Simulation summary

compound  space group  system  method  remark  surface energy [J/m²]  lab value
GaSc2N3  P-3m1  (10-10) surface, 5.5 Å film  PW91  doubtful: it includes the strain energy of another functional's geometry  1.8  -
(110)-oriented zincblende ZnSe surface  -  5.9 Å thick  DFT (LDA)  -  0.6  surface energy = 0.6 J/m² ((110) face, fracture energy, fracture experiments)
PbZnSSe  P3m1  (11-20) surface, 5.9 Å film  DFT (LDA)  doubtful: the cells may differ in a second way, such as a distortion that only some of them made, so their differences needn't come from the stated change  0.3  -
(11-20)-oriented AuLaGe surface  P63mc  9.0 Å thick  WC  doubtful: it includes the strain energy of another functional's geometry  1.4  -
(100)-oriented Co2LaB2 surface  I4/mmm  3.6 Å thick  DFT (PBEsol)  -  2.4  -
(101)-oriented NiMo surface  P4/mmm  12.8 Å thick  vdW-DF-cx  doubtful: it includes the strain energy of another functional's geometry  2.9  -
(100)-oriented In2BP2As surface  I-4m2  7.6 Å thick  DFT (PBEsol)  -  0.5  -
(110)-oriented ThSi2-type BaGe2 surface  I41/amd  5.0 Å thick  DFT (PBEsol)  -  0.5  -
(110)-oriented Ti4CN3 surface  P4/mmm  10.6 Å thick  PET-OMat-S (machine-learned potential)  -  1.2  -
AgPdAl2  Fm-3m  (110) surface, 11.1 Å film  PET-OMat-S (machine-learned potential)  -  0.7  -
RbNaClI  P4mm  (110) surface, 6.5 Å film  DFT (PBE)  -  0.1  -
HgSb4  P21/c  (001) surface, 14.3 Å film  DFT (PBE)  -  0.4  -
(100)-oriented GaIn2P3 surface  I-4m2  8.1 Å thick  SevenNet-0 (machine-learned potential)  -  0.6  -
(010)-oriented Ga3InAl2Sb6 surface  Cm  13.1 Å thick  DFT (PBEsol)  -  0.6  -
(100)-oriented tetragonal ZrO2 surface  -  7.2 Å thick  DFT (PBEsol)  -  1.1  ZrO2 (tetragonal, P42/nmc): mean surface energy = 0.9 J/m² (nanostructure, surface enthalpy, nanocrystalline samples, area from XRD crystallite size, oxide melt solution calorimetry)
(100)-oriented FeNi3 surface  I4/mmm  7.0 Å thick  DFT (r2SCAN)  doubtful: it includes the strain energy of another functional's geometry  2.6  -
(001)-oriented Bi2Ca surface  Cmcm  6.8 Å thick  MACE-MPA-0 (machine-learned potential)  -  0.5  -
Li2GaAlO4  C2/m  (010) surface, 5.8 Å film  DFT (LDA)  doubtful: it includes the strain energy of another functional's geometry  2.1  -
(10-10)-oriented hexagonal CdS surface  -  10.7 Å thick  DFT (PBEsol)  -  0.4  -
(100)-oriented monoclinic Ga2O3 surface  -  12.1 Å thick  RPBE  doubtful: it includes the strain energy of another functional's geometry  0.4  -
Si5C2Ge3  Imm2  (100) surface, 3.5 Å film  DFT (LDA)  doubtful: it includes the strain energy of another functional's geometry  1.0  -
(010)-oriented CaLiN surface  Pnma  5.4 Å thick  MACE-MPA-0 (machine-learned potential)  -  1.1  -
zinc-blende AlAs  F-43m  (110) surface, 6.0 Å film  DFT (r2SCAN)  -  0.9  -
CoNiB2  C2/m  (100) surface, 10.8 Å film  DFT (PBE)  doubtful: it includes the strain energy of another functional's geometry  2.1  -
(110)-oriented ordered SrSe0.5S0.5 surface  P4/mmm  9.3 Å thick  DFT (r2SCAN)  -  0.4  -
(11-20)-oriented NiPd surface  R-3m  8.0 Å thick  SevenNet-0 (machine-learned potential)  -  1.6  -
rock-salt GeTe  Fm-3m  (100) surface, 6.0 Å film  DFT (PBE)  doubtful: it includes the strain energy of another functional's geometry  0.1  -
(100)-oriented Ti5HfN6 surface  C2/m  12.9 Å thick  DFT (PBE)  -  1.5  -
Sr2CuO4  I4/mmm  (001) surface, 6.1 Å film  DFT (PBEsol)  -  0.6  -
(001)-oriented zeta-Fe2N surface  -  7.1 Å thick  DFT (PBEsol)  doubtful: it includes the strain energy of another functional's geometry  2.2  -
(11-20)-oriented ordered In0.5Ga0.5Te surface  R-3m  6.3 Å thick  MS2  doubtful: it includes the strain energy of another functional's geometry  0.4  -
(001)-oriented SrSi2 surface  P4132  6.5 Å thick  DFT (PBEsol)  -  0.9  -